When a Hf-on-Au substitution in Au3 Cu1 in Pm-3m (1 out of 24) is calculated with PET-MAD-S 1.6 (machine-learned potential), the substitution energy is -1.18 eV.